binary-encounter-Bethe (BEB) theory on Hartree-Fock orbitals with an ωB97M-V threshold predicts that gaseous SbF (name: antimony monofluoride) (remark: this method missed its lab check) has a peak value of the total electron ionisation cross-section Q_ion of 5.37 Å². binary-encounter-Bethe (BEB) theory on G0W0 levels//ωB97X-D3(BJ) predicts that gaseous Ta(tBu)F4 (name: (tert-butyl)tetrafluorotantalum) (remark: not checked against measurements) has a peak value of the total electron ionisation cross-section Q_ion of 19.5 Å² and an electron energy at which the ionization cross section peaks of 91 eV. binary-encounter-Bethe (BEB) theory on Hartree-Fock orbitals with an ωB97M-V threshold predicts that gaseous BMe2(iPr) (name: isopropyldimethylborane) (remark: this method missed its lab check) has a peak value of the total electron ionisation cross-section Q_ion of 16.0 Å². binary-encounter-Bethe (BEB) theory on G0W0 levels//ωB97X-D3(BJ) predicts that gaseous GaF2Br (name: bromodifluorogallium) (remark: this method missed its lab check) has a peak value of the total electron ionisation cross-section Q_ion of 8.52 Å². binary-encounter-Bethe (BEB) theory on G0W0 levels//ωB97X-D3(BJ) predicts that gaseous SbHBr (name: bromohydridoantimony) (remark: this method missed its lab check) has a peak value of the total electron ionisation cross-section Q_ion of 9.99 Å². binary-encounter-Bethe (BEB) theory on Hartree-Fock orbitals with an ωB97M-V threshold gives gaseous SiMeI (name: iodo(methyl)silicon) (remark: this method missed its lab check) a peak value of the total electron ionisation cross-section Q_ion of 12.0 Å². binary-encounter-Bethe (BEB) theory on Hartree-Fock orbitals with an ωB97M-V threshold gives gaseous Te(NEtMe)2 (name: bis(ethylmethylamido)tellurium) (remark: this method missed its lab check) a peak value of the total electron ionisation cross-section Q_ion of 25.4 Å². binary-encounter-Bethe (BEB) theory on Hartree-Fock orbitals with an ωB97M-V threshold gives gaseous SiH3Ph (name: phenylsilane) (remark: this method missed its lab check) a peak value of the total electron ionisation cross-section Q_ion of 16.5 Å². binary-encounter-Bethe (BEB) theory on G0W0 levels//ωB97X-D3(BJ) gives gaseous TiFCl (name: chlorofluorotitanium) (remark: not checked against measurements) a peak value of the total electron ionisation cross-section Q_ion of 8.55 Å² and an electron energy at which the ionization cross section peaks of 80 eV. binary-encounter-Bethe (BEB) theory on Hartree-Fock orbitals with an ωB97M-V threshold gives gaseous As(vinyl)3 (name: trivinylarsine) (remark: this method missed its lab check) a peak value of the total electron ionisation cross-section Q_ion of 18.3 Å². binary-encounter-Bethe (BEB) theory on G0W0 levels//ωB97X-D3(BJ) gives gaseous Ru(CO)4(NCMe) (name: (acetonitrile)tetracarbonylruthenium) (remark: not checked against measurements) a peak value of the total electron ionisation cross-section Q_ion of 25.4 Å² and an electron energy at which the ionization cross section peaks of 84 eV. binary-encounter-Bethe (BEB) theory on G0W0 levels//ωB97X-D3(BJ) predicts that gaseous Mg(OH)(acac) (name: (acetylacetonato)(hydroxo)magnesium) (remark: this method missed its lab check) has a peak value of the total electron ionisation cross-section Q_ion of 19.9 Å². binary-encounter-Bethe (BEB) theory on Hartree-Fock orbitals with an ωB97M-V threshold predicts that gaseous Si(allyl)H3 (name: (allyl)silane) (remark: this method missed its lab check) has a peak value of the total electron ionisation cross-section Q_ion of 11.5 Å². binary-encounter-Bethe (BEB) theory on Hartree-Fock orbitals with an ωB97M-V threshold gives gaseous GaMe3(CO) (name: carbonyltrimethylgallium) (remark: this method missed its lab check) a peak value of the total electron ionisation cross-section Q_ion of 14.9 Å². binary-encounter-Bethe (BEB) theory on Hartree-Fock orbitals with an ωB97M-V threshold gives gaseous Se(NEt2)(OH) (name: (diethylamido)(hydroxo)selenium) (remark: this method missed its lab check) a peak value of the total electron ionisation cross-section Q_ion of 18.1 Å². binary-encounter-Bethe (BEB) theory on G0W0 levels//ωB97X-D3(BJ) gives gaseous InMe2(NHtBu) (name: (tert-butylamido)dimethylindium) (remark: this method missed its lab check) a peak value of the total electron ionisation cross-section Q_ion of 26.0 Å². binary-encounter-Bethe (BEB) theory on G0W0 levels//ωB97X-D3(BJ) gives gaseous IrO2Cl2 (name: dichlorodioxoiridium) (remark: not checked against measurements) a peak value of the total electron ionisation cross-section Q_ion of 14.4 Å² and an electron energy at which the ionization cross section peaks of 82 eV. binary-encounter-Bethe (BEB) theory on Hartree-Fock orbitals with an ωB97M-V threshold predicts that gaseous InMe2(NiPr2) (name: (diisopropylamido)dimethylindium) (remark: this method missed its lab check) has a peak value of the total electron ionisation cross-section Q_ion of 28.5 Å². binary-encounter-Bethe (BEB) theory on G0W0 levels//ωB97X-D3(BJ) gives gaseous Cu(acac)(CNMe) (name: (acetylacetonato)(methyl isocyanide)copper) (remark: not checked against measurements) a peak value of the total electron ionisation cross-section Q_ion of 27.4 Å² and an electron energy at which the ionization cross section peaks of 85 eV. binary-encounter-Bethe (BEB) theory on G0W0 levels//ωB97X-D3(BJ) predicts that gaseous MoF6 (name: molybdenum hexafluoride) (remark: not checked against measurements) has a peak value of the total electron ionisation cross-section Q_ion of 10.8 Å² and an electron energy at which the ionization cross section peaks of 120 eV. binary-encounter-Bethe (BEB) theory on G0W0 levels//ωB97X-D3(BJ) gives gaseous TeH(hmds) (name: (bis(trimethylsilyl)amido)hydridotellurium) (remark: this method missed its lab check) a peak value of the total electron ionisation cross-section Q_ion of 34.6 Å². binary-encounter-Bethe (BEB) theory on G0W0 levels//ωB97X-D3(BJ) gives gaseous CoCp(C2Me2)(CO) (name: (2-butyne)(carbonyl)(cyclopentadienyl)cobalt) (remark: not checked against measurements) a peak value of the total electron ionisation cross-section Q_ion of 30.0 Å² and an electron energy at which the ionization cross section peaks of 81 eV. binary-encounter-Bethe (BEB) theory on Hartree-Fock orbitals with an ωB97M-V threshold gives gaseous MnCp(CO)2(N2) (name: dicarbonyl(cyclopentadienyl)(dinitrogen)manganese) (remark: not checked against measurements) a peak value of the total electron ionisation cross-section Q_ion of 21.3 Å² and an electron energy at which the ionization cross section peaks of 90 eV. binary-encounter-Bethe (BEB) theory on G0W0 levels//ωB97X-D3(BJ) predicts that gaseous LaCl3(PH3) (name: trichloro(phosphine)lanthanum) (remark: not checked against measurements) has a peak value of the total electron ionisation cross-section Q_ion of 21.2 Å² and an electron energy at which the ionization cross section peaks of 64 eV. binary-encounter-Bethe (BEB) theory on G0W0 levels//ωB97X-D3(BJ) predicts that gaseous AsH2(OtBu) (name: (tert-butoxy)arsine) (remark: this method missed its lab check) has a peak value of the total electron ionisation cross-section Q_ion of 18.0 Å². binary-encounter-Bethe (BEB) theory on G0W0 levels//ωB97X-D3(BJ) predicts that gaseous BH3(AsH3) (name: (arsine)trihydridoboron) (remark: this method missed its lab check) has a peak value of the total electron ionisation cross-section Q_ion of 8.73 Å². binary-encounter-Bethe (BEB) theory on G0W0 levels//ωB97X-D3(BJ) predicts that gaseous Si(iPr)Cl2 (name: dichloro(isopropyl)silicon) (remark: this method missed its lab check) has a peak value of the total electron ionisation cross-section Q_ion of 18.9 Å². binary-encounter-Bethe (BEB) theory on Hartree-Fock orbitals with an ωB97M-V threshold predicts that gaseous Sb(SH)3 (name: tris(sulfanyl)antimony) (remark: this method missed its lab check) has a peak value of the total electron ionisation cross-section Q_ion of 16.2 Å². binary-encounter-Bethe (BEB) theory on G0W0 levels//ωB97X-D3(BJ) predicts that gaseous BCl(OEt) (name: chloro(ethoxo)boron) (remark: this method missed its lab check) has a peak value of the total electron ionisation cross-section Q_ion of 12.4 Å². binary-encounter-Bethe (BEB) theory on Hartree-Fock orbitals with an ωB97M-V threshold gives gaseous GeCl3(NH2) (name: aminotrichlorogermane) (remark: this method missed its lab check) a peak value of the total electron ionisation cross-section Q_ion of 14.0 Å². binary-encounter-Bethe (BEB) theory on G0W0 levels//ωB97X-D3(BJ) gives gaseous Co(CO)2(NO) (name: dicarbonyl(nitrosyl)cobalt) (remark: not checked against measurements; spin-contaminated) a peak value of the total electron ionisation cross-section Q_ion of 13.2 Å² and an electron energy at which the ionization cross section peaks of 101 eV. binary-encounter-Bethe (BEB) theory on G0W0 levels//ωB97X-D3(BJ) gives gaseous BCl2(OH) (name: dichloro(hydroxy)borane) (remark: this method missed its lab check) a peak value of the total electron ionisation cross-section Q_ion of 9.94 Å².